Simulation summary

| formula | space group | theory | remark | result |
|---|---|---|---|---|
| BiSbO4 | I41/a, #88 | PBEsol | doubtful: the cell is unstable against strain in DFT | C11 192.3 GPa; C12 151.4 GPa; C13 79.33 GPa; C33 166.2 GPa; C44 22.76 GPa |
| PtZnF4 | I-4, #82 | PBEsol | doubtful: the cell is unstable against strain in DFT | C11 10.70 GPa; C12 113.7 GPa; C13 22.06 GPa; C33 18.49 GPa; C44 6.97 GPa |
| Nb2As | I4/mmm | PBEsol | doubtful: the cell is unstable against strain in DFT | C11 177.1 GPa; C12 219.8 GPa; C13 137.9 GPa; C33 358.3 GPa; C44 67.75 GPa |
| NiAg2Si | I-4m2, #119 | PBEsol | doubtful: the cell is unstable against strain in DFT | C11 -215.9 GPa; C12 511.1 GPa; C13 145.2 GPa; C33 168.8 GPa; C44 20.59 GPa |
| AlSnS2 | R-3m, #166 | PET-OMAD-S (machine-learned potential) | - | C11 103.9 GPa; C12 49.51 GPa; C13 22.00 GPa; C33 218.4 GPa; C44 -24.51 GPa |
| VTaCN | P-6m2, #187 | MACE-MPA-0 (machine-learned potential) | - | C11 161.6 GPa; C12 161.7 GPa; C13 115.2 GPa; C33 428.5 GPa; C44 65.18 GPa |
| MgPtSi | P4/nmm, #129 | PBEsol | doubtful: the cell is unstable against strain in DFT | C11 134.8 GPa; C12 45.28 GPa; C13 90.58 GPa; C33 190.6 GPa; C44 33.85 GPa |
| Na3VH6 | R-3, #148 | PBEsol | doubtful: the cell is unstable against strain in DFT | C11 49.61 GPa; C12 30.63 GPa; C13 16.67 GPa; C33 57.18 GPa; C44 -8.64 GPa |
| Ba2Ir2Zn | R-3m, #166 | SevenNet-0 (machine-learned potential) | doubtful: it relaxed to a cell whose proportions differ from the given one's by over 8% | C11 72.98 GPa; C12 38.06 GPa; C13 0.21 GPa; C33 0.19 GPa; C44 -0.01 GPa |
| Au2AgNiIn2 | P-4m2, #115 | PBEsol | doubtful: the cell is unstable against strain in DFT | C11 86.39 GPa; C12 107.6 GPa; C13 99.71 GPa; C33 126.9 GPa; C44 20.40 GPa |
| NaLi2SeCl | I4mm | PET-OMAD-S (machine-learned potential) | doubtful: the cell is unstable against strain in DFT | C11 46.72 GPa; C12 2.14 GPa; C13 2.01 GPa; C33 14.74 GPa; C44 -6.77 GPa |
| Ca3Sc2Os | P4/mmm | SevenNet-0 (machine-learned potential) | - | C11 76.95 GPa; C12 31.97 GPa; C13 27.87 GPa; C33 42.10 GPa; C44 1.83 GPa |
| LiMgTeI | R3m | PET-OMat-S+D3(BJ) (machine-learned potential) | - | C11 34.87 GPa; C12 23.78 GPa; C13 15.14 GPa; C33 30.81 GPa; C44 -1.21 GPa |
| InAl3N2Sb2 | R3m, #160 | PET-OMAD-S (machine-learned potential) | - | C11 53.14 GPa; C12 74.53 GPa; C13 61.07 GPa; C33 148.1 GPa; C44 10.64 GPa |
| CsNCO | R3m | MACE-MPA-0 (machine-learned potential) | - | C11 14.02 GPa; C12 18.05 GPa; C13 20.54 GPa; C33 39.86 GPa; C44 3.98 GPa |
| IrPtAl2 | Fm-3m, #225 | PBEsol | doubtful: the cell is unstable against strain in DFT | C11 143.8 GPa; C12 258.8 GPa; C44 109.0 GPa |
| CsKAsH | P3m1, #156 | BEEF-vdW | - | C11 18.01 GPa; C12 9.84 GPa; C13 3.04 GPa; C33 8.98 GPa; C44 1.33 GPa |
| Zn3Ge5 | R-3m, #166 | MACE-MPA-0 (machine-learned potential) | doubtful: it relaxed to a cell whose proportions differ from the given one's by over 8% | C11 65.75 GPa; C12 55.28 GPa; C13 57.68 GPa; C33 74.44 GPa; C44 25.37 GPa |
| Sb3AlN3P | P3m1 | HSE06 | doubtful: the cell is unstable against strain in DFT | C11 66.67 GPa; C12 170.8 GPa; C13 51.76 GPa; C33 147.4 GPa; C44 15.89 GPa |
| ZnLaRu2Ge2 | P4mm, #99 | PET-OMat-S (machine-learned potential) | - | C11 178.8 GPa; C12 67.86 GPa; C13 51.39 GPa; C33 115.6 GPa; C44 -0.72 GPa |
| Ti3Pt2Au | P4/mmm, #123 | PBEsol | doubtful: the cell is unstable against strain in DFT | C11 177.8 GPa; C12 246.6 GPa; C13 123.6 GPa; C33 358.1 GPa; C44 63.16 GPa |
| Hf4V2CN | P-3m1, #164 | MACE-MPA-0 (machine-learned potential) | - | C11 211.8 GPa; C12 126.0 GPa; C13 75.07 GPa; C33 194.9 GPa; C44 -30.28 GPa |
| ScZrSn | I4mm | PET-OMat-S (machine-learned potential) | doubtful: the cell is unstable against strain in DFT | C11 76.50 GPa; C12 107.9 GPa; C13 64.75 GPa; C33 113.9 GPa; C44 52.39 GPa |
| ZnGeN2 | P63/mmc, #194 | PBEsol | doubtful: the cell is unstable against strain in DFT | C11 101.2 GPa; C12 49.62 GPa; C13 76.01 GPa; C33 360.4 GPa; C44 -24.84 GPa |